Computed values

[r²SCAN+rVV10] bilayer of PtSSe (S-Pt-Se from the bottom) on PtSSe (Se-Pt-S from the bottom) with its upper layer shifted 7/12 of the cell's long diagonal from AcB BaC stacking, sites lettered from the bottom, anions in capitals, AcB CbA is at 1/3 (remark: not checked against measurements): energy relative to AcB CbA stacking = -14.21 meV per unit cell, interlayer spacing between the facing atomic planes = 2.795 Å
[PBEsol] cassiterite (SnO2), Fe_i, charge +2, 4 unpaired electrons: distance from Fe to O (the 2 nearest O) = 1.90 Å, stretching force constant between Fe and O (the 2 nearest O) = 11.6 eV/Å², distance from Fe to O (the 3rd to 6th nearest O) = 2.20 Å, stretching force constant between Fe and O (the 3rd to 6th nearest O) = 1.7 eV/Å², distance from Fe to Sn (the 2 nearest Sn) = 2.63 Å, stretching force constant between Fe and Sn (the 2 nearest Sn) = 6.0 eV/Å²
[HSE06 on r²SCAN+rVV10 geometries] Li-Si co-doped wurtzite GaN with 2.08% Li and 4.17% Si on the cation sites, stress-free, one quasi-random Ga45Si2LiN48 cell, uniform polarization reversal through the layered hexagonal structure: computed band gap (at the transition state) = 2.71 eV
[r²SCAN+rVV10] β-Si3N4(10-10) (4.5 NH2/nm², 4.5 NH/nm²), Cl atom (bonded to Zr; one of 2 alike) of intact adsorbed ZrCl4, coverage 0.76 per nm²: bond length Cl-Zr = 2.38 Å, height above the adsorbate-free surface's top heavy atom = 3.6 Å